Calculated properties

## Nb-Ru-Ni-Al compound NbRu2NiAl2 (space group Amm2), (0 1 0) surface plane, t_film = 6.3 Å
HSE06 hybrid DFT results
work function: 4.57 eV

## BaIr2BAs (space group I4mm), P substituting for As, 1 in 5
r2SCAN+SOC results
density of states within about 0.4 eV of the Fermi level: 0.312 states/eV per atom

## cubic perovskite strontium ferrate(IV) (space group Pm-3m), neutral O_{i} center, supercell size: 35 atoms
HISS results
net spin moment of the cell: 28 μB
largest spin moment on one atom: 3.791 μB

## BaPbCa2SbBiS (space group I4mm)
DFT-LDA results
mean electron effective mass: 0.28 m_e